Relaxed structures from a DFT study of a free-standing (001) film of 6 cation layers cut from polar orthorhombic (Pca21) ZrO2; polar axis c, with 1 × (O replaced by NH) on each face per 27 Å² cell, faces named by its polarization as cut

They can include metastable forms, forms that only their symmetry keeps from distorting, and reference structures, such as a clean host or a free molecule. Many lattices were held, and may come from another functional. Learned potentials proposed many of the starting structures, and made any amorphous part.

A film (2 H, 2 N, 22 O and 12 Zr atoms), relaxed in r2SCAN+rVV10:
38
Lattice="5.0622 0 0 0 5.2732 0 0 0 31.4" pbc="T T F"
H 3.073 4.056 7.023
N 3.02 4.076 8.043
O 0.348 1.382 8.354
Zr 1.747 0.083 9.106
Zr 4.213 2.716 9.246
O 0.536 4.015 9.925
O 2.712 1.578 10.201
O 2.962 4.254 10.702
O 0.069 1.71 11.063
Zr 1.555 3.046 11.653
Zr 3.85 0.427 11.968
O 0.22 4.311 12.581
O 2.359 1.535 12.941
O 2.653 4.136 13.259
O 4.827 1.397 13.717
Zr 1.148 5.19 14.289
Zr 3.48 2.662 14.596
O 4.521 4.446 15.233
O 2.235 1.157 15.63
O 1.986 3.762 15.755
O 4.448 2.091 16.365
Zr 3.605 5.271 16.866
Zr 1.223 2.415 17.182
O 0.384 0.283 17.677
O 2.8 3.885 18.22
O 2.565 1.252 18.462
O 0.33 3.18 18.871
Zr 1.272 5.069 19.484
Zr 3.658 2.538 19.752
O 4.755 0.78 20.299
O 2.35 3.791 20.755
O 2.368 1.184 21.205
O 4.806 3.545 21.416
Zr 3.7 5.113 22.134
Zr 1.21 2.505 22.285
O 4.971 1.105 23.032
N 2.405 3.858 23.358
H 2.402 3.932 24.377
